Calculations on a (103)-oriented surface of tetragonal Ca₂MnPd₇P₃ (calcium manganese palladium phosphide) (space group I-4m2, no. 119) with r2SCAN yield a surface energy of 1.31 J/m2.